Computed values

Within B3LYP-D4/C-PCM, the first transition state in the aqueous oxidation of the Ge-Ge bond of Ge(GeH3)(OH)2-GeH3 (a cluster model of germanium) by peracetic acid (3 further explicit waters, etchant at 1 mol/L, multistep oxidation; at this point: Ge-O forms and H transfer) is found to have a Ge(central)–Ge(leaving) bond length of 2.442 angstrom, an imaginary-mode frequency ν_i (magnitude) of 83 cm⁻¹, an incipient Ge–O bond length of 2.672 angstrom and an attack angle relative to the bond to the leaving group of 76 °.
Within B3LYP-D4/C-PCM, the second intermediate in the aqueous cleavage of the Ge-Ge bond of GeH(GeH3)(OH)-GeH3 (a cluster model of germanium) by NH2O⁻ (3 further explicit waters, etchant at 1 mol/L, associative path; at this point: with the bond broken and a new group on the center) is found to have a Ge(central)–Ge(leaving) bond length of 4.351 angstrom.
the second intermediate in the aqueous cleavage of the Ge-Ge bond of GeH2(GeH3)-GeH3 (a cluster model of germanium) by OH⁻ (no further explicit waters, etchant at 1 mol/L, associative path; at this point: with the bond broken and a new group on the center) was studied in B3LYP-D4/C-PCM, where its Ge(central)–Ge(leaving) bond length equals 4.228 angstrom, its length of the new Ge-O bond equals 1.827 angstrom and its bond angle between the newly attached and departing groups equals 51 °.
the second transition state in the aqueous oxidation of the Ge-Ge bond of Ge(OGeH3)2(GeH3)-GeH3 (a cluster model of germanium under its native oxide) by peracetic acid (3 further explicit waters, etchant at 1 mol/L, multistep oxidation; at this point: 2 Ge-O bonds form, Ge-Ge breaks and O-O breaks) was studied in B3LYP-D4/C-PCM, where its Ge(central)–Ge(leaving) bond length equals 2.567 angstrom, its imaginary-mode frequency ν_i (magnitude) equals 503 cm⁻¹, its incipient Ge–O bond length equals 3.122 angstrom and its attack angle relative to the bond to the leaving group equals 95 °.